DFT results

Within DFT-r2SCAN, tetragonal CaSnN₂ [I4̄2d, #122] (remark: elastically unstable) is found to have a density of 4.91 g/cm³.

Within DFT-r2SCAN, In2ZrF11 [Ibam] is found to have a density of 4.46 g/cm³.

Within DFT-r2SCAN, Fe8Ge [I4/mmm] (remark: elastically unstable) is found to have a density of 7.92 g/cm³.

trigonal InTi₃Se₆ [P3̄m1, #164] was studied in r²SCAN+rVV10 (remark: elastically unstable), where its density equals 5.43 g/cm³.

orthorhombic Y₃Co [Pnma, #62] was studied in DFT-r2SCAN, where its density equals 5.12 g/cm³.

cubic Ti₆PdPt [Pm3̄, #200] was studied in DFT-r2SCAN, where its density equals 7.62 g/cm³.

Ba2LaIrO6 [C2/m] was studied in DFT-r2SCAN, where its density equals 7.40 g/cm³.

orthorhombic La₂AgBiS₅ [Pnma, #62] was studied in DFT-r2SCAN, where its density equals 5.82 g/cm³.

orthorhombic Bi₂TeO₆ [Cmce, #64] was studied in DFT-r2SCAN, where its density equals 8.81 g/cm³.

tetragonal NiPt₃Zn₂ [P4/mmm, #123] was studied in DFT-r2SCAN (remark: elastically unstable), where its density equals 15.5 g/cm³.

cubic Co₂FeS₄ [Fd3̄m, #227] was studied in DFT-r2SCAN, where its density equals 4.65 g/cm³.

Within r²SCAN+U+rVV10, orthorhombic CoCl₂·H₂O [Pna2₁, #33] is found to have a density of 2.87 g/cm³.

Within r²SCAN+U, cubic K₃MoF₆ [Fm3̄m, #225] is found to have a density of 2.96 g/cm³. In the lab, K3MoF6 (Fm-3m) shows a density of 3.23 g/cm³ ((NH4)3FeF6 type).

Within DFT-r2SCAN, orthorhombic YAu₅Al₂ [Immm, #71] is found to have a density of 12.3 g/cm³.

monoclinic Cs₂NpO₂Br₄ [C2/m, #12] was studied in r²SCAN+U, where its density equals 4.70 g/cm³.

CaGa5 [I4/mmm] was studied in DFT-r2SCAN, where its density equals 5.40 g/cm³.